DFT results

We ran DFT-PBE on ordered GaP0.5Sb0.5 (R3m) (+0.5% biaxial strain in the (0001) plane) and found that its strain normal to the (0001) plane is -0.203 %.